Simulation summary

Task: estimate the vdW-DF2 result for Ni₃Si₄ in C2/m (remark: doubtful: it includes the strain energy of another functional's geometry).
Answer: E_form -0.03 eV atom⁻¹